PET-OMAD-S (machine-learned potential) run on ZnPbSe2 in R-3m (remark: without LO-TO splitting) finished: highest zone-center phonon frequency = 160 cm⁻¹
LDA run on C15 HfV2 finished: density of states within about 0.2 eV of the Fermi level = 2.060 states/eV per atom
HSEsol run on BiSb3Te6, nanosheet, +2% biaxial strain in its plane finished: electron affinity = 4.77 eV
LDA run on monoclinic MnSb2S4, -0.75% biaxial strain in the (001) plane finished: net magnetic moment = 0.71 μB per atom
PBE run on Sn2HfGeAs4 in Cm (remark: doubtful: the gap is so narrow that the bands may be inverted) finished: mean electron effective mass = 0.59 electron masses
HSE06 run on MoVSe4 in P-6m2 finished: net magnetic moment = 0.17 μB per atom
PBEsol run on TiTa in Pmmn finished: formation energy = 0.11 eV per atom
PET-OMat-S (machine-learned potential) run on ordered Ge0.2Si0.8C in P3m1 (remark: without LO-TO splitting) finished: highest zone-center phonon frequency = 900 cm⁻¹
r2SCAN run on Na2LiFe6F18 in P321 finished: largest spin moment on one atom = 4.190 μB
r2SCAN+rVV10 run on ordered In0.5Al0.5Sb in P-4m2 finished: elastic constant C33 = 75.18 GPa, elastic constant C44 = 34.12 GPa, Poisson's ratio (Hill average) = 0.280, Vickers hardness (empirical estimate) = 4.020 GPa, longitudinal speed of sound in a polycrystal = 4.169 km/s, transverse speed of sound in a polycrystal = 2.303 km/s
PBEsol run on Pb6SSe3Te2 in Pm finished: shortest distance from Se to its first shell of neighbours = 3.042 Å, longest distance from Se to its first shell of neighbours = 3.094 Å
PET-MAD-S 1.6 (machine-learned potential) run on B1 lithium hydride finished: bulk modulus = 37 GPa [expt.: bulk modulus 31.5 GPa (single crystal, 298 K, 7Li isotope, adiabatic)]
PET-MAD-S 1.6 (machine-learned potential) run on BaAg2TiSe4 in I222, -2% biaxial strain in the (001) plane finished: energy relative to the unstrained cell = 4.249 meV/atom, mean in-plane stress, positive in tension = -1.291 GPa
PBE run on WReS6 in P4/mmm (remark: doubtful: it includes the strain energy of another functional's geometry) finished: formation energy = 0.14 eV per atom
HSE06 run on Sn2SbVO6 in Amm2, on the lattice of Sn2SbNbO6 finished: calculated band gap = 1.97 eV
PET-OMat-S (machine-learned potential) run on CdLiBi in P4/nmm, on the lattice of MgLiBi (remark: without LO-TO splitting) finished: highest zone-center phonon frequency = 291 cm⁻¹
PBEsol run on Ti5Ge3 in P63/mcm finished: lattice constant a = 7.502 Å, lattice constant c = 5.147 Å, density = 6.052 g/cm³, mean distance to the nearest neighbour = 2.569 Å, shortest distance from Ge to its first shell of neighbours = 2.567 Å, longest distance from Ge to its first shell of neighbours = 3.057 Å [expt.: a = 7.552, c = 5.234 Å (Mn5Si3 type (D8_8), X-ray diffraction)]
PBE run on W2MoO9 in Cmmm finished: elastic Debye temperature = 594.1 K
rev-vdW-DF2 run on Pb3SnO4 in Pm finished: volume = 19.2 Å³ per atom
B3LYP run on LaGe2TaO8 in I-4m2, on the lattice of LaSi2TaO8 finished: calculated band gap = 5.38 eV
PW91 run on Ga2AlPAs2 in P3m1, -2.4% uniaxial strain along [0001] finished: volume = 22.4 Å³ per atom
SevenNet-0 (machine-learned potential) run on Sr2HfFeO6 in Fm-3m, -1.6% biaxial strain in the (001) plane finished: volume = 12.9 Å³ per atom
PBE run on CoNi3B2 in C2, -3.6% biaxial strain in the (100) plane finished: lattice constant a = 6.802 Å, lattice constant b = 4.793 Å, lattice constant c = 6.297 Å, density = 8.404 g/cm³, mean distance to the nearest neighbour = 2.049 Å, shortest distance from B to its first shell of neighbours = 2.038 Å
PBE run on ordered HfSn0.5Si0.5O4 in I-4m2 finished: calculated band gap = 3.59 eV
MACE-MPA-0 (machine-learned potential) run on Al2InGaS6 in P-6m2 finished: lowest optical phonon at the zone centre (negative if imaginary) = -176.5 cm⁻¹
PET-OMat-S (machine-learned potential) run on Co2Ag in I4/mcm (remark: without LO-TO splitting) finished: highest zone-center phonon frequency = 298 cm⁻¹
SevenNet-0 (machine-learned potential) run on ordered Cd0.5Hg0.5Se0.25Te0.75 in Pmm2 finished: formation energy = -0.35 eV per atom
SevenNet-0+D3(BJ) (machine-learned potential) run on ordered Cd0.2Hg0.8Se in I-4m2 finished: volume = 29.4 Å³ per atom
RPBE run on ScTaNb2Mn2 in Imm2, -2% biaxial strain in the (001) plane finished: density of states within about 0.2 eV of the Fermi level = 0.691 states/eV per atom
SevenNet-0 (machine-learned potential) run on HfTiSe4 in Pc finished: volume = 23.2 Å³ per atom
r2SCAN run on cubic cadmium telluride finished: mean electron effective mass = 0.09 electron masses [expt.: electron mass 0.096 m_e (zincblende, 298 K)]
PBEsol run on LiMnO2 in Pmmn, +0.5% biaxial strain in the (010) plane finished: net magnetic moment = 0.00 μB per atom